Calculated properties

formula	symmetry	case	method	remark	result
AlGa3N6Sc2	#156	Ca_Sc (site 1 of 2), 25% Ca	DFT-PBEsol	doubtful: the cells may differ in a second way, such as a distortion that only some of them made, so their differences needn't come from the stated change	mean distance from the doped site to its 6 nearest neighbours 2.405 Å; change in volume per atom 7.657 %
C5NbTa4	#166	B_C (site 2 of 3), 6.67% B	DFT-r2SCAN	doubtful: the cell may not be fully relaxed	mean distance from the doped site to its 6 nearest neighbours 2.246 Å
rock salt FLi	-	Se_F, 1 in 16	DFT-PBEsol	-	mean distance from the doped site to its 6 nearest neighbours 2.467 Å; change in volume per atom 13.71 %
TaMo3N4	P-6m2	C substituting for N (next to 3 Mo and 3 Ta), 6.25% C	DFT-PBEsol	doubtful: the cells may differ in a second way, such as a distortion that only some of them made, so their differences needn't come from the stated change	mean distance from the doped site to its 6 nearest neighbours 2.167 Å